Computed values

hexagonal FeGe in P6/mmm, (10-10) surface, 15.6 Å film by PBEsol => surface energy σ 1.67 J m-2
antifluorite Mg2Sn(111) surface, 11.8 Å slab by PBEsol (remark: doubtful: it includes the strain energy of another functional's geometry) => surface energy σ 0.51 J m-2
orthorhombic CoPt(001) surface in Pmma, no. 51, 18.2 Å slab by MEAM (force field) => surface energy σ 2.07 J m-2
Sn2PbSi in P21/m, (010) surface, 6.7 Å film by LDA (remark: doubtful: it includes the strain energy of another functional's geometry) => surface energy σ 0.75 J m-2
tetragonal Ti4O5(100) surface in I4/m, no. 87, 6.6 Å slab by r2SCAN+D3(BJ)-ATM => surface energy σ 1.78 J m-2
tetragonal SrCaPBr(110) surface in P4/mmm, no. 123, 12.3 Å slab by PBEsol => surface energy σ 0.33 J m-2
HgZnSe2 in P3m1, (11-20) surface, 8.3 Å film by LAK (remark: doubtful: it includes the strain energy of another functional's geometry) => surface energy σ 0.20 J m-2
hexagonal TaNbC2(11-20) surface in P-6m2, no. 187, 7.6 Å slab by SevenNet-l3i5 (machine-learned potential) => surface energy σ 2.30 J m-2
hexagonal BaAgAs(11-20) surface in P63/mmc, no. 194, 9.0 Å slab by optB88-vdW (remark: doubtful: it includes the strain energy of another functional's geometry) => surface energy σ 0.85 J m-2
rhombohedral InAlS3(10-10) surface in R-3, no. 148, 3.7 Å slab by PBE+D3 (remark: doubtful: it includes the strain energy of another functional's geometry) => surface energy σ 0.32 J m-2
monoclinic BeCd4Se2Te3(010) surface in Cm, no. 8, 8.7 Å slab by rSCAN (remark: doubtful: it includes the strain energy of another functional's geometry) => surface energy σ 0.27 J m-2
PdNiSn2 in Pmn21, (100) surface, 3.9 Å film by PBE (remark: doubtful: it includes the strain energy of another functional's geometry) => surface energy σ 0.88 J m-2
monoclinic InGaSb2(010) surface in Cm, no. 8, 8.5 Å slab by PBEsol => surface energy σ 0.43 J m-2
tetragonal Fe2CoNi(110) surface in P4/mmm, no. 123, 5.4 Å slab by PBE => surface energy σ 2.33 J m-2
trigonal CdHgSeTe(11-20) surface in P3m1, no. 156, 4.6 Å slab by SevenNet-l3i5 (machine-learned potential) => surface energy σ 0.08 J m-2
rhombohedral CdZn4S4Te(11-20) surface in R3m, no. 160, 4.0 Å slab by PBE+D3(BJ) (remark: doubtful: it includes the strain energy of another functional's geometry) => surface energy σ 0.48 J m-2
ScNbO4 in I41/a, (001) surface, 8.0 Å film by r2SCAN (remark: doubtful: it includes the strain energy of another functional's geometry) => surface energy σ 0.91 J m-2
rhombohedral ScAlO3(11-20) surface in R3c, no. 161, 10.1 Å slab by PBE (remark: doubtful: it includes the strain energy of another functional's geometry) => surface energy σ 1.49 J m-2
orthorhombic KCdCl3(010) surface in Pnma, no. 62, 8.1 Å slab by PET-OMAD-S (machine-learned potential) => surface energy σ 0.23 J m-2
orthorhombic MgAg2(001) surface in Cmcm, no. 63, 7.1 Å slab by PBE (remark: doubtful: it includes the strain energy of another functional's geometry) => surface energy σ 0.73 J m-2
tetragonal NaCuSe(100) surface in P4/nmm, no. 129, 10.1 Å slab by PBE+D4 (remark: doubtful: it includes the strain energy of another functional's geometry) => surface energy σ 0.58 J m-2
cubic CoFe(110) surface in Pm-3m, no. 221, 5.9 Å slab by PBE (remark: doubtful: it includes the strain energy of another functional's geometry) => surface energy σ 2.30 J m-2
In in Im-3m, (001) surface, 9.5 Å film by PBE => surface energy σ 0.37 J m-2; vs measured: In (I4/mmm): mean surface energy 0.63 J/m² (generally measured just below the melting point)
monoclinic Be2CdZnTe3Se(010) surface in Cm, no. 8, 4.1 Å slab by PET-MAD-S 1.6 (machine-learned potential) => surface energy σ 0.29 J m-2